{"compound": "Co3Si", "space_group": "Cmcm", "method": "WC", "net magnetization [μB/atom]": 0.70}
{"compound": "Sc2TiCu", "space_group": "P4/mmm", "system": "-1% uniaxial strain along [001]", "method": "r2SCAN", "cell volume per atom [Å³/atom]": 18.9}